Task: estimate the ωB97X-D3(BJ) result for gaseous GeCl(NH2)3⁺ (doublet, cation of: triaminochlorogermane).
Answer: lowest Hirshfeld spin population (N_α − N_β) of one amido ligand 0.00 and highest Hirshfeld spin population of any NH2 group 0.49